r²SCAN+rVV10 predicts that the band of the antisymmetric C-H stretch of CH3 bonded to C (2 modes per cell) at the reacting site after the step O-H* + SiMe3(OEt) → O-SiMe2(OEt)* + CH4 on a-SiO2 terminated by OH at an areal density of 4.1 nm⁻² (cell area 1.5 nm²) (remark: not checked against measurements; one small patch, and a learned potential made the glass; the product may have lower forms) has an out-of-plane IR intensity per cell of 15 km/mol.